- single-layer HfSe2 stacked on polar single-layer CuBiP2Se6, √3×√3 on 1×1 cells, rotated by 30°, the polar layer strained to fit, as the polar layer's dipole switches from away from HfSe2 to toward it: rev-vdW-DF2 (remark: not checked against measurements) change in electrostatic potential discontinuity (vacuum above the slab minus vacuum below it) 0.623 V, change in conduction band offset (HfSe2 CBM minus polar-layer CBM) -0.346 eV, shift in mean atomic-site electrostatic potential of HfSe2 with respect to that of the polar layer 0.311 V
- single-layer PtSe2 stacked on polar single-layer CuBiP2S6, √3×√3 on 1×1 cells, rotated by 30°, the polar layer strained to fit, as the polar layer's dipole switches from away from PtSe2 to toward it: HSE06-D3(BJ) on r²SCAN+rVV10 geometries (remark: not checked against measurements) change in electrostatic potential discontinuity (vacuum above the slab minus vacuum below it) 0.645 V